Calculated properties

Q: What does r2SCAN give for a Zn atom (bonded to 4 O; 3.58 Å from the defect) at interstitial H (charge -1; as H on metal; nearest metals Zn at 1.6 Å, Zn at 1.8 Å, Ga at 2.8 Å, Zn at 2.9 Å and Zn at 2.9 Å) in non-crystalline Ga-Zn oxide of metal composition Ga:Zn = 1:1 (remark: such values missed their lab check; a learned potential made the glass; usually not the lowest form at this charge)?
A: The ⁶⁷Zn quadrupole coupling constant (C_Q) is -27.0 MHz and the quadrupolar asymmetry is 0.37.

Task: estimate the HSE06 result for a Sb_N center in aluminum nitride (charge +2, spin 1, about Cs symmetry, nucleus: Al with 4 N at 1.84 to 1.95 Å and 1 Al at 2.58 Å, 4.68 Å from the atom with the most spin, mean of 2 alike) (remark: the sign means little, as η is near 1).
Answer: e²qQ/h of ²⁷Al -8.79 MHz and η_EFG 0.93

Task: estimate the PBEsol (partly with r2SCAN force constants) + T-matrix and Boltzmann transport result for an As_i center in gallium nitride (charge +3, no free-carrier scattering, 1e20 defects/cm³) (remark: the same calculation in r2SCAN missed its lab check on dopants that give free carriers; the defect's scattering is probably a little low; rough, as an atom is too loosely held to be harmonic).
Answer: ⟨τph-def⁻¹⟩ at 1 THz 0.98 ns⁻¹, ⟨τph-def⁻¹⟩ at 1.5 THz 2.1 ns⁻¹, ⟨τph-def⁻¹⟩ at 2 THz 69 ns⁻¹, ⟨τph-def⁻¹⟩ at 3 THz 79 ns⁻¹, ⟨τph-def⁻¹⟩ at 4 THz 140 ns⁻¹ and ⟨τph-def⁻¹⟩ at 6 THz 140 ns⁻¹

Q: What does LDA give for a bilayer of MoSiGeN4 (N-Si-N-Mo-N-Ge-N from the bottom) in AbBcBbA CaAbAaC stacking (sites lettered from the bottom, anions in capitals) (remark: not checked against measurements)?
A: The VBM relative to the vacuum level above is -5.900 eV and the CBM vs. vacuum (top surface) is -5.238 eV.

Q: What does PBEsol ΔSCF on r2SCAN+rVV10 geometries give for a Cl atom (in Cl2Si; bonded to Si; one of 2 alike) of the adsorbed product of the step SiCl3* → SiCl2* + Cl* (earlier: Si2Cl6 dissociates at its bond to SiCl3; SiCl3 = trichlorosilyl) on pristine wurtzite ZnO(10-10) (coverage 0.75 per nm²) (remark: its lab check passed, but had no case like this; the product may have lower forms)?
A: The EB(Cl 2p3/2) (adsorbate-free surface E_vac = 0, calibrated to one experimental line) is 205.45 eV.

Task: estimate the ωB97M-V/SMD//B3LYP-D4 with 12 explicit outer waters and a learned potential's vibrations result for the aqueous conversion of [Ge(C7H4O3)(OH)3]⁻ (trigonal bipyramidal, singlet, ligand bound by 1 carboxyl O and 1 phenolic O) to [Ge(C7H5O3)(OH)4]⁻ (trigonal bipyramidal, singlet, ligand bound by 1 carboxyl O, protonated at phenolic O) (balanced by liquid water; ligand, in any protonation state: salicylate) (remark: not checked against measurements; unsure by about 10 kJ/mol).
Answer: standard ΔG at 25 °C 13.0 kJ/mol

Q: What does transition-state theory on HSE06-D3(BJ)//r2SCAN+rVV10 give for the reaction O-Mg(C5H5)* + N2H4 → O-Mg(NHNH2)* + CpH (co-reactant's ligand exchange; following O-H* + MgCp2 → O-Mg(C5H5)* + CpH; the grafted Mg is bonded to one O and one OH of the surface) on α-cristobalite SiO2(101) with a single-silanol density of 4.9 nm⁻² (1.63 nm² cell) (remark: r2SCAN+rVV10 missed its lab check on barriers; a lower path may exist; the products lie above the transition state)?
A: The log10 of the first-order rate constant in s⁻¹ for barrier crossing from the adsorbed state at 400 °C is 4.8.

Q: What does HSE06 on r2SCAN+rVV10 geometries give for a polar o-phase (Pca21) HfO2 (001) film with 6 layers of metal ions and vacuum on both sides (polar axis c, with 1 HF taken up on each face per 26 Å² cell, faces named by its polarization as cut) (remark: not checked against measurements; the film left that phase as it relaxed, and what it became depends on the search; sensitive to the arrangement of H)?
A: The difference in vacuum energy level, positively poled face minus negatively poled face is -0.27 eV.

Q: What does r2SCAN+rVV10//rev-vdW-DF2 give for dissociation of adsorbed Ir(hfac)(CO)2 into adsorbed Ir(CF3C(O)CC(CF3)O)(CO)2 and adsorbed H on Ir(211) carrying 4.4 preadsorbed Al atoms per nm² (1.82 nm² cell, hfac: hexafluoroacetylacetonate) (remark: the same calculation in rev-vdW-DF2 missed its lab check on clean surfaces' barriers; the barrier may be too high, as the path starts above the reactants' lowest state; the clean surface's value is doubtful)?
A: The transition-state destabilisation relative to the clean surface, both energies referenced to the gas (positive = less stable) is -1.54 eV.

Q: What does LAK on r2SCAN geometries give for an O atom (bonded to 4 In at 2.11 to 2.33 Å) in In2O3 in the amorphous phase (defect-free, quenched sample 6) (remark: such values missed their lab check; a learned potential made the glass)?
A: The ¹⁷O C_Q is 1.53 MHz.

Task: estimate the r2SCAN result for an added chlorine atom in amorphous W4N (in one cell, at the highest saddle of the easiest endless path, with nearby atoms W 2.29, W 2.33, W 2.37, N 2.58, W 2.58, W 2.83, W 2.90 Å away) (remark: a learned potential made the glass; no mode is imaginary here, as the unstable one also moves the host).
Answer: lowest of the three normal-mode frequencies of chlorine in a rigid host 121 cm^-1, vibrational wavenumber of Cl in the frozen host (intermediate of three modes) 303 cm^-1 and ω_max of the three Cl vibrational modes in the frozen-host approximation 403 cm^-1

Task: estimate the detailed balance with unit sticking on r2SCAN+rVV10//rev-vdW-DF2 result for Al(N(CH3)2)2(dmap) adsorbed on Al/Cu-terminated η2-CuAl(001) (axes b < c < a) (dmap: 1-dimethylamino-2-propoxide) (remark: the same calculation in rev-vdW-DF2 missed its lab check on binding energies).
Answer: log10 k_des (s⁻¹) at 200 °C -16.7, log10 k_des (s⁻¹) at 300 °C -9.9 and log10 k_des (s⁻¹) at 400 °C -5.3

Q: What does PBEsol ΔSCF on r2SCAN+rVV10 geometries give for a surface N atom (bonded to H and 2 Si; 0.3 Å below the adsorbate-free surface's top heavy atom) beside reacted dicobalt hexacarbonyl tert-butylacetylene (split into C12H9Co2O6 (on N and Si) and H (on N)) on bare β-Si3N4(0001) (coverage 0.67 per nm²) (remark: its lab check passed, but had no case like this; the surface is metastable, as it has a lower form; other products may be lower)?
A: The EB(N 1s) (adsorbate-free surface E_vac = 0, calibrated to one experimental line) is 404.25 eV and the EB(N 1s) − EB(substrate N 1s) is 1.44 eV.

Q: What does PBEsol give for the band of the umbrella of CH3 bonded to N (mixed with the antisymmetric deformation of CH3 bonded to N; 8 modes per cell) at the reacting site after the step Ti(NMe2)4 → Ti(NMe2)3* + NMe2* on Ru(0001), with a quarter layer of O in hcp hollows (2×2) (1.0 nm² cell) (remark: such values missed their lab check in r2SCAN+rVV10; the product may have lower forms)?
A: The intensity-weighted mean harmonic frequency is 1352 cm^-1.

Q: What does HSE06 ΔSCF give for a C atom (bonded to 3 Si at 1.80 to 1.85 Å; 1.6 Å from the defect's centre; 0.9 Å into the 4H-SiC from the interface at the C face (000-1) of 4H-SiC) at interstitial H (charge -1; 0.5 Å into the amorphous SiO2 from the interface at the C face (000-1) of 4H-SiC) in a stack of nitrided SiO2 on the (0001) and (000-1) faces of 4H-SiC (remark: atoms' shifts narrowly missed their lab check; one small model of the interface; its carriers may lie in a trap of the stack's own; the H stays a proton, with its electrons on the stack's own atoms)?
A: The EB(C 1s, with defect) − EB(C 1s, same atom without defect) is -3.79 eV.

Task: estimate the LAK on r2SCAN geometries result for a Zn atom (bonded to 4 O at 1.94 to 2.23 Å) in non-crystalline Ga-Zn oxide of metal composition Ga:Zn = 1:5 (defect-free, quenched sample 3) (remark: such values missed their lab check; a learned potential made the glass).
Answer: ⁶⁷Zn quadrupole coupling constant (C_Q) 21.8 MHz